Calculated properties

Q: What does r2SCAN+rVV10 give for ZrTiTe4 [P2/m]?
A: The bulk modulus is 29 GPa.

Q: What does r2SCAN give for Na3Ga(PO4)2 [P-1, No. 2]?
A: The bulk modulus is 53 GPa.

Task: estimate the r2SCAN result for CaNiAl5 [P4/mmm, No. 123].
Answer: bulk modulus 84 GPa

Task: estimate the r2SCAN result for CaY2SnN [P4/mmm, No. 123].
Answer: bulk modulus 84 GPa

Q: What does r2SCAN give for Heusler YPd2Pb [Fm-3m, No. 225]?
A: The bulk modulus is 106 GPa.

Task: estimate the r2SCAN result for V6RuPd [Pm-3, No. 200].
Answer: bulk modulus 227 GPa

Q: What does r2SCAN give for Zr2TiNi4As4 [Pm, No. 6]?
A: The bulk modulus is 145 GPa.

Q: What does r2SCAN+rVV10 give for C4H5O4NS [P-1, No. 2]?
A: The bulk modulus is 14 GPa.

Q: What does r2SCAN give for LaAu4Al8Si [P4mm]?
A: The bulk modulus is 112 GPa.

Task: estimate the r2SCAN result for SrSi2O5 [Cmce, No. 64].
Answer: bulk modulus 138 GPa

Task: estimate the r2SCAN result for CaPtAl [Pbcm, No. 57].
Answer: bulk modulus 79 GPa

Task: estimate the r2SCAN result for La3GaOS5 [Pnma].
Answer: bulk modulus 76 GPa